When trichloro(cyclopentadienyl)hafnium adsorbed on a full inhibitor layer of bis(dimethylamino)dimethylsilane (bound by SiMe2(NMe2)2 + H* → SiC4H12N* + C2H7N; 2.1 per nm²) on amorphous SiO₂ with 4.1 OH/nm² (1.45 nm² surface unit cell) is calculated with transition-state theory on r²SCAN+rVV10 (remark: not checked against measurements; one patch of a glass that a learned potential made; the slab has a lower form; with estimated vibrations), the Arrhenius activation energy of molecular desorption at 250 °C is 0.65 eV, the log10 of the frequency factor for molecular desorption in s⁻¹ at 250 °C is 17.8, the log10 k_des (k_des in s⁻¹) for desorption of the intact molecule at 150 °C is 10.0, the log10 k_des (k_des in s⁻¹) for desorption of the intact molecule at 250 °C is 11.5 and the log10 k_des (k_des in s⁻¹) for desorption of the intact molecule at 350 °C is 12.5.